[DFT (r2SCAN)] Sc5CSe4 [I4/mmm]: CIELAB lightness = 55, redness (a*) = -4, colour coordinate b* = -1, CIELAB chroma C* = 4